First-principles data

When monoclinic K$_2$ThCl$_8$ (C2/m, no. 12) is calculated with r2SCAN+rVV10, the density ρ is 2.67 g/cm³.

We ran r²SCAN on hexagonal ZrNi$_2$Zn (P6$_3$/mmc, no. 194) and found that its mean interband ε″ (800–2500 nm) is 35.

We ran r2SCAN+rVV10 on tetragonal KAg$_3$Cl$_4$ (I$\bar{4}$2m, no. 121) and found that its ΔE$_f$ is -1.03 eV atom⁻¹.

When tetragonal La$_5$Zn$_4$Ge (P4/mmm, no. 123) is calculated with r²SCAN, the atomic volume is 26.6 Å3/atom.

When 3R-NbS$_2$ is calculated with HSE, the computed E$_g$ (direct) is 0.67 eV.

When orthorhombic Cs$_2$MgS$_2$ (Ibam, no. 72) is calculated with r2SCAN+rVV10, the closest Mg–S contact distance is 2.47 Å and the closest Cs–S contact distance is 3.50 Å.

We ran r2SCAN+rVV10 on C12H9ClMnN8 (P-1) and found that its mean Mn Bader volume is 10.2 Å³, its mean C Bader volume is 10.2 Å³, its mean N Bader volume is 14.4 Å³, its mean H Bader volume is 6.0 Å³ and its mean Cl Bader volume is 31.3 Å³.

When trigonal Ti$_3$VSn$_2$N$_2$ (P3m1, no. 156) is calculated with r²SCAN, the electronic density of states N(E$_F$) with SO coupling is 0.58 per eV per atom.